First-principles data

r2SCAN predicts that orthorhombic Al2TaVN4 in Pmmn, No. 59 has a net magnetic moment of 0.00 μB per atom.
rev-vdW-DF2 predicts that B-Nb2O5 in C2/c, No. 15 has a net magnetic moment of 0.00 μB per atom.
r2SCAN predicts that trigonal Li3LaSb2 in P-3m1, No. 164 has a net magnetic moment of 0.00 μB per atom.
HSE06 gives Sn13O24(SO4)2 in Cmmm a net magnetic moment of 0.00 μB per atom.
r2SCAN predicts that Sc2Hf2ZrGe3 in Cmcm has a net magnetic moment of 0.00 μB per atom.
r2SCAN gives hexagonal PdW2N3 in P-6m2, No. 187 a net magnetic moment of 0.00 μB per atom.
r2SCAN predicts that orthorhombic Ta5Nb7 in Cmmm, No. 65 has a net magnetic moment of 0.00 μB per atom.
PBE0 gives B2O3-I a net magnetic moment of 0.00 μB per atom.
r2SCAN gives CsRbSm2S4 in Pmma (remark: 4f moments left out) a net magnetic moment of 0.00 μB per atom.
r2SCAN gives monoclinic Th2ZrO6 in C2/c, No. 15 a net magnetic moment of 0.00 μB per atom.
HSE06 predicts that rock-salt HoS (remark: 4f moments left out) has a net magnetic moment of 0.00 μB per atom.
r²SCAN+rVV10 predicts that hexagonal Nb16Sn5C12 in P63/mmc, No. 194 has a net magnetic moment of 0.00 μB per atom.